Crystal  Symmetry  Method  Lightness in the CIE L*a*b* color space  a* value  CIE b*  Metric chroma C*_ab
Cu8Si  #139  r2SCAN  86  5  14  15
CoGe2LaNi  #119  r2SCAN  70  1  1  1
Nb2AuAl3  P63/mmc  r2SCAN  79  -1  1  2
AuCaGa2Zn  #44  r2SCAN  83  -3  5  6
CHf4O  #109  r2SCAN  71  1  3  3
WFe4Al  F-43m  r2SCAN  81  0.00  -2  2
Ni2SbTe  Pbcm  r2SCAN  81  1  20  20
Ca5MgCu4  C2/m  r2SCAN  87  -1  10  10
LuCdSn  I4/mmm  r2SCAN  78  -3  -1  3
Mg4SrY  #216  r2SCAN  75  22  -1  22
AlHfRu  #189  r2SCAN  76  -1  0.00  1
NbFeRhPt  Pmmm  r2SCAN  84  -1  2  2
Hf3Si  Pm-3n  r2SCAN  80  0.00  4  4
GaLa2Ni3  #69  r2SCAN  82  1  4  4
Bi2PdRhSr  #11  r2SCAN+rVV10  75  3  9  10
Ge4La3Pd7  #12  r2SCAN  76  -2  2  3
Au3In4N5Sr8  #71  r2SCAN  70  3  -2  4
MgCu2Ga3  Immm  r2SCAN  89  1  2  2
BSe2Th3  #12  r2SCAN+rVV10  65  -2  6  6
Mg11Rh2  #217  r2SCAN  85  -1  -1  2
Ba2Mg5Zn12  #166  r2SCAN  88  0.00  2  2
PPd5Zn2  #55  r2SCAN  80  -2  6  6
Y8P3S4  C2/m  r2SCAN  58  15  5  16
FeNiRhTa  #47  r2SCAN  83  -1  1  1